Within r²SCAN, a Zr4ON(101) slab (I41md) (top layer Zr, then Zr2O, Zr and N and, on the other side, top layer O, then Zr) is found to have a mean surface excess energy per unit area of 1.67 J m⁻² and a mean tensile surface stress averaged over in-plane directions of 1.5 N/m.
a Ta6CN2(10-11) slab (P-31m) (top layer Ta, then Ta, Ta and N and, on the other side, top layer Ta, then N, Ta and C) was studied in r²SCAN, where its mean surface excess energy per unit area equals 3.01 J m⁻² and its mean tensile surface stress averaged over in-plane directions equals 0.7 N/m.
Within r²SCAN, a La2Cu3Ga(010) slab (Fmmm) (top layer LaCu2, then LaCuGa and, on the other side, top layer LaCuGa, then LaCu2) is found to have a mean surface excess energy per unit area of 1.18 J m⁻² and a mean tensile surface stress averaged over in-plane directions of 0.9 N/m.
a L12 Mn3Ir(100) slab (Pm-3m) (top layer MnIr, then 2 Mn and, on the other side, top layer 2 Mn, then MnIr) was studied in r²SCAN, where its mean surface excess energy per unit area equals 2.23 J m⁻² and its mean tensile surface stress averaged over in-plane directions equals 0.9 N/m.
a HfNi2Pt(100) slab (P4/mmm) (top layer NiPt, then HfNi and, on the other side, top layer HfNi, then NiPt) was studied in r²SCAN, where its mean surface excess energy per unit area equals 2.44 J m⁻² and its mean tensile surface stress averaged over in-plane directions equals 3.5 N/m.
Within r²SCAN, a Zr6SnBi2(11-20) slab (P-62m) (top layer Zr, then 2 Zr and, on the other side, top layer 2 Zr, then SnBi2) is found to have a mean surface excess energy per unit area of 1.43 J m⁻² and a mean tensile surface stress averaged over in-plane directions of 0.8 N/m.
The (111) surface of LiBa2OsO6 (Fm-3m) (ending in BaO3 over Os and, on the other side, ending in Li over BaO3) was studied in r²SCAN, where its mean surface excess energy per unit area equals 0.65 J m⁻² and its mean tensile surface stress averaged over in-plane directions equals 0.4 N/m.
Within r²SCAN, the (111) surface of MgGa5O8 (F-43m) (ending in Ga over Mg and, on the other side, ending in Ga over 3 O) is found to have a mean surface excess energy per unit area of 0.32 J m⁻² and a mean tensile surface stress averaged over in-plane directions of 1.9 N/m.
Within r²SCAN, a Sc2GaGe(100) slab (Amm2) (top layer ScGe, then ScGa and, on the other side, top layer ScGa, then ScGe) is found to have a mean surface excess energy per unit area of 1.48 J m⁻² and a mean tensile surface stress averaged over in-plane directions of 2.4 N/m.
a ThRhSb(100) slab (F-43m) (top layer Rh, then ThSb and, on the other side, top layer ThSb, then Rh) was studied in r2SCAN+rVV10, where its mean surface excess energy per unit area equals 1.45 J m⁻² and its mean tensile surface stress averaged over in-plane directions equals 0.8 N/m.
Within r²SCAN, a TiV15O24(010) slab (P1) (top layer 2 O, then 2 V, 2 O, 2 V, 2 O, 2 O, 2 V, 2 O, 2 V, 2 O, 2 O, 2 V, 2 O, 2 V, 2 O, 2 O and TiV and, on the other side, top layer 2 O, then 2 V, 2 O and TiV) is found to have a mean surface excess energy per unit area of 1.84 J m⁻² and a mean tensile surface stress averaged over in-plane directions of -0.7 N/m.
a Co5B16(100) slab (Pmma) (top layer 2 B, then B and, on the other side, top layer B, then Co) was studied in r²SCAN, where its mean surface excess energy per unit area equals 2.33 J m⁻² and its mean tensile surface stress averaged over in-plane directions equals 1.3 N/m.
a Ba2SbTeSe5(001) slab (Cmc21) (top layer half a layer of Se, then Se and Sb and, on the other side, top layer half a layer of Se, then Te) was studied in r2SCAN+rVV10, where its mean surface excess energy per unit area equals 0.44 J m⁻² and its mean tensile surface stress averaged over in-plane directions equals 0.5 N/m.
an YPt2In(10-10) slab (P63/mmc) (top layer YPt2, then YPt2 and, on the other side, top layer 2 In, then YPt2) was studied in r²SCAN, where its mean surface excess energy per unit area equals 1.38 J m⁻² and its mean tensile surface stress averaged over in-plane directions equals 1.4 N/m.
a Gd5Y11O24(001) slab (P1) (top layer Y3O4, then GdO2 and, on the other side, top layer O, then YO, O and Y2O) was studied in r²SCAN, where its mean surface excess energy per unit area equals 1.31 J m⁻², its energy of occupied surface states above the valence band maximum equals 0.26 eV, its surface LUMO depth below the bulk conduction band minimum equals 0.62 eV and its mean tensile surface stress averaged over in-plane directions equals 0.2 N/m.
a Mg2Ir5SiB2(100) slab (P4/mbm) (top layer B, then Ir and, on the other side, top layer Mg, then Ir) was studied in r²SCAN, where its mean surface excess energy per unit area equals 2.31 J m⁻² and its mean tensile surface stress averaged over in-plane directions equals 2.0 N/m.
Within r2SCAN+rVV10, a La2RhBi4(101) slab (P-4m2) (top layer half a layer of Bi, then Bi and RhBi and, on the other side, top layer half a layer of Bi, then Bi and La) is found to have a mean surface excess energy per unit area of 0.89 J m⁻² and a mean tensile surface stress averaged over in-plane directions of 0.8 N/m.
Within r²SCAN, a cesium nitrate(11-20) slab (P31) (top layer O, then 2 O and Cs3N3O2 and, on the other side, top layer 2 O, then O and Cs3N2O) is found to have a mean surface excess energy per unit area of 0.17 J m⁻², an energy of occupied surface states above the valence band maximum of 0.43 eV and a mean tensile surface stress averaged over in-plane directions of 0.1 N/m.
Within r²SCAN, a Sr6Sc2Al4O15(100) slab (C2) (top layer Sr, then O and, on the other side, top layer O, then SrScO and Al) is found to have a mean surface excess energy per unit area of 1.27 J m⁻² and a mean tensile surface stress averaged over in-plane directions of 0.5 N/m.
Within r²SCAN, an Ag2AlBSe4(101) slab (I-4) (top layer Ag, then Se and, on the other side, top layer Se, then B) is found to have a mean surface excess energy per unit area of 0.29 J m⁻² and a mean tensile surface stress averaged over in-plane directions of 0.3 N/m.
Within r²SCAN, the (11-21) surface of Ni6Si2B (P-62m) (ending in 2 Si over 2 Ni and, on the other side, ending in NiB over 3 Ni) is found to have a mean surface excess energy per unit area of 2.09 J m⁻² and a mean tensile surface stress averaged over in-plane directions of 2.8 N/m.
Within r²SCAN, a Sc8CoNi2(001) slab (C2/m) (top layer ScNi, then Sc and, on the other side, top layer Sc, then Sc and Co) is found to have a mean surface excess energy per unit area of 1.48 J m⁻² and a mean tensile surface stress averaged over in-plane directions of 2.0 N/m.
a Ba2LuSbO6(100) slab (Fm-3m) (top layer O, then 2 Ba and, on the other side, top layer LuSbO4, then O) was studied in r²SCAN, where its mean surface excess energy per unit area equals 1.20 J m⁻², its energy of occupied surface states above the valence band maximum equals 0.49 eV, its surface LUMO depth below the bulk conduction band minimum equals 1.59 eV and its mean tensile surface stress averaged over in-plane directions equals 2.0 N/m.
Within r²SCAN, a Mg(NO3)3(001) slab (Cc) (top layer Mg, then O and, on the other side, top layer 3 O, then O) is found to have a mean surface excess energy per unit area of 0.16 J m⁻² and a mean tensile surface stress averaged over in-plane directions of -0.1 N/m.